| Formula | Case | Theory | Remark | Result |
|---|---|---|---|---|
| a-GaZnO (Ga:Zn = 1:5) | Zn atom (bonded to 3 O at 1.82 to 1.96 Å), sample 7, generated by quenching, no defect introduced | r2SCAN | such values missed their lab check; a learned potential made the glass | C_Q (e²qQ/h) of ⁶⁷Zn 54.8 MHz; quadrupolar asymmetry parameter ηQ 0.63 |
| amorphous Ga-Zn oxide (Ga:Zn = 1:2) | Zn atom (bonded to 4 O at 1.93 to 2.10 Å), defect-free, quenched sample 3 | HSE06 on r2SCAN geometries | such values missed their lab check; a learned potential made the glass | C_Q (e²qQ/h) of ⁶⁷Zn 20.8 MHz |
| amorphous In-Zn oxide (In:Zn = 1:5) | Zn atom (bonded to 4 O; 3.77 Å from the defect) at an O vacancy with one H 2.7 Å away (charge -1; as H on metal; the missing O was bonded to 4 Zn; the metals nearest to the vacant site are Zn at 1.6 Å, Zn at 1.7 Å, Zn at 1.7 Å, Zn at 2.8 Å and Zn at 3.1 Å) | LAK on r2SCAN geometries | such values missed their lab check; a learned potential made the glass; metals trap two of the electrons, and in HSE06 such forms are almost never as stable as charge +1 | C_Q (e²qQ/h) of ⁶⁷Zn 22.2 MHz |
| amorphous In-Zn oxide (In:Zn = 1:2) | Zn atom (with a share of the trapped electrons; neighbours O at 1.97, 2.01 and 2.43 Å; nearest metal Zn at 2.43 Å; 1.48 Å from the defect) at an O vacancy (charge 0; the missing O was bonded to 1 In and 3 Zn; nearest metals Zn at 1.5 Å, Zn at 1.7 Å, Zn at 1.8 Å, In at 2.8 Å and In at 2.9 Å) | HSE06 on r2SCAN geometries | such values missed their lab check; a learned potential made the glass | C_Q (e²qQ/h) of ⁶⁷Zn 31.5 MHz; quadrupolar asymmetry parameter ηQ 0.73 |
| In-Ga-Zn oxide (amorphous, 1:1:2 metal atomic ratio) | Zn atom (bonded to 4 O; 3.81 Å from the defect) at an O vacancy (charge +2; the missing O was bonded to 1 Ga and 3 Zn; nearest metals Zn at 1.7 Å, Zn at 2.4 Å, Ga at 2.4 Å, Zn at 3.0 Å and Ga at 3.3 Å) | LAK on r2SCAN geometries | such values missed their lab check; a learned potential made the glass; includes a lasting rearrangement of the glass | C_Q (e²qQ/h) of ⁶⁷Zn -13.9 MHz |
| In-Ga-Zn oxide (amorphous, 1:3:6 metal atomic ratio) | Zn atom (bonded to 5 O; to 4 O without the defect; 2.75 Å from the defect) at interstitial H (charge -1; as a hydroxyl; nearest metals Zn at 2.6 Å, Zn at 2.6 Å, Zn at 2.6 Å, Ga at 2.7 Å and Zn at 2.7 Å) | r2SCAN | such values missed their lab check; a learned potential made the glass; metals trap two of the electrons, and in HSE06 such forms are almost never as stable as charge +1; includes a lasting rearrangement of the glass | C_Q (e²qQ/h) of ⁶⁷Zn 20.9 MHz; quadrupolar asymmetry parameter ηQ 0.59 |
| a-InZnO (In:Zn = 1:3) | Zn atom (bonded to 4 O; 3.81 Å from the defect) at an O vacancy holding one H (charge +1; as H on metal; the missing O was bonded to 1 In and 3 Zn; nearest metals In at 1.8 Å, Zn at 2.1 Å, Zn at 2.2 Å, Zn at 2.2 Å and In at 3.3 Å) | HSE06 on r2SCAN geometries | such values missed their lab check; a learned potential made the glass | C_Q (e²qQ/h) of ⁶⁷Zn -16.2 MHz |
| In-Ga-Zn oxide (amorphous, 2:1:3 metal atomic ratio) | Zn atom (bonded to 4 O at 1.88 to 2.03 Å), sample 4, generated by quenching, no defect introduced | r2SCAN | such values missed their lab check; a learned potential made the glass | C_Q (e²qQ/h) of ⁶⁷Zn -23.2 MHz; quadrupolar asymmetry parameter ηQ 0.12 |
| a-GaZnO (Ga:Zn = 2:1) | Zn atom (bonded to 4 O at 1.97 to 1.98 Å), sample 8, generated by quenching, no defect introduced | HSE06 on r2SCAN geometries | such values missed their lab check; a learned potential made the glass | C_Q (e²qQ/h) of ⁶⁷Zn -9.6 MHz |
| amorphous In-Ga-Zn oxide (In:Ga:Zn = 5:1:6) | Zn atom (bonded to 5 O at 2.03 to 2.08 Å) (the lower in coupling of 2 such), defect-free, quenched sample 5 | HSE06 on r2SCAN geometries | such values missed their lab check; a learned potential made the glass | C_Q (e²qQ/h) of ⁶⁷Zn -10.2 MHz |
| a-GaZnO (Ga:Zn = 1:1) | Zn atom (bonded to 5 O; 2.71 Å from the defect) at interstitial H (charge -1; as H on metal; nearest metals Ga at 1.6 Å, Ga at 2.5 Å, Zn at 2.7 Å, Ga at 2.8 Å and Zn at 3.0 Å) | HSE06 on r2SCAN geometries | such values missed their lab check; a learned potential made the glass; usually not the lowest form at this charge; includes a lasting rearrangement of the glass | C_Q (e²qQ/h) of ⁶⁷Zn 25.8 MHz |
| a-InZnO (In:Zn = 1:1) | Zn atom (bonded to 4 O; 2.62 Å from the defect) at an O vacancy with one H 2.0 Å away (charge -1; as H on metal; the missing O was bonded to 3 In and 1 Zn; the metals nearest to the vacant site are Zn at 1.5 Å, In at 2.0 Å, In at 2.3 Å, In at 2.8 Å and In at 3.0 Å) | LAK on r2SCAN geometries | such values missed their lab check; a learned potential made the glass; it may ionize in a larger cell; metals trap two of the electrons, and in HSE06 such forms are almost never as stable as charge +1; the sign means little, as η is near 1 | C_Q (e²qQ/h) of ⁶⁷Zn -12.6 MHz |